hexagonal Ag<sub>3</sub>Sr<sub>7</sub> [#186] by HSE => density of states within about 0.4 eV of the Fermi level 0.714 states/eV per atom